First-principles data

## clean α-Al2O3(0001) slab, surface Al atom (bonded to 3 O, and to N of the adsorbate; 0.3 Å above the adsorbate-free surface's top heavy atom) beside intact adsorbed pyridine, surface coverage 0.73 nm⁻²
r²SCAN+rVV10 results
bond length Al-O: 1.72 Å
bond length Al-N (to the adsorbate): 1.95 Å